Calculated properties

formula  symmetry  system  theory  result
SiGe  P3m1, no. 156  -  Tersoff (force field)  volume 21 Å^3/atom
Ba2ZrSnO6  Fm-3m  +2.4% shear strain between [001] and [110]  SevenNet-l3i5 (machine-learned potential)  elastic strain energy 2.280 meV atom⁻¹; shear component of the stress tensor 2.031 GPa
SnGeN2  I-42d  -  PET-MAD-S 1.6 (machine-learned potential)  lowest q = 0 optical phonon frequency ν_opt (minus sign if imaginary) -249.6 cm⁻¹
Bi2OTe2  P4/nmm, no. 129  -  PET-OMat-S+D3(BJ) (machine-learned potential)  volume 28 Å^3/atom